Calculated properties

With PET-OMat-S (machine-learned potential), we obtain for Sb$_3$Al$_2$N$_3$P$_2$ in Cm a ΔE$_f$ of -0.1 eV per atom.

Calculations on BaAg$_2$MnS$_4$ in I222 with SevenNet-0 (machine-learned potential) (remark: doubtful: it relaxed to a cell whose proportions differ from the given one's by over 8%) yield a ΔE$_f$ of -0.7 eV per atom.

Calculations on ScNiLiAl in F-43m with r2SCAN yield a ΔE$_f$ of -0.5 eV per atom.

With LDA, we obtain for V$_2$Mo$_3$ in R$\bar{3}$m a ΔE$_f$ of -0.1 eV per atom.

With r2SCAN, we obtain for UAg$_2$Si$_2$ in P4/nmm a ΔE$_f$ of 0.0 eV per atom.

With MACE-MPA-0 (machine-learned potential), we obtain for NbPd in P2/m a ΔE$_f$ of -0.3 eV per atom.

Calculations on MgNiO$_2$ in P4/mmm with r2SCAN yield a ΔE$_f$ of -2.1 eV per atom.

With PET-OMat-S (machine-learned potential), we obtain for LiHfRhPb in F$\bar{4}$3m a ΔE$_f$ of -0.5 eV per atom.